DFT results

elementary step SiH2F2* + * → SiH2F* + F* on Mo(110) | RPBE//rev-vdW-DF2 (remark: it probably has a faster way to split) | forward barrier Ea,fwd, referenced to the adsorbed reactant: 0.50 eV | ETS − E(gas-phase reactant): -0.93 eV
surface reaction cyclo[SiSiSi](ads) → SiSiSi(ads) on Ru(0001) | RPBE//rev-vdW-DF2 (remark: an adsorbate's atoms are at most weakly bonded to each other) | forward barrier Ea,fwd, referenced to the adsorbed reactant: 0.43 eV